First-principles data

At the r2SCAN+rVV10 level, S-site Cr in free-standing 2H-MoS$_{2}$ single layer shows a stable charge state at midgap Fermi level of 0.00 e.

According to r2SCAN+rVV10, substitutional F on the Se sublattice next to an adjacent V_Se in the same Se sublayer of unsupported monolayer 2H-WSe$_{2}$ has a stable charge state at midgap Fermi level of 0.00 e.

According to rev-vdW-DF2, cobalt adatom on a free-standing trigonal-prismatic (2H) MoSe$_{2}$ monolayer has a stable charge state at midgap Fermi level of 0.00 e.

At the rev-vdW-DF2 level, Ga on N's site in free-standing monolayer h-BN (remark: a further charge may be stable) shows a stable charge state at midgap Fermi level of 0.00 e.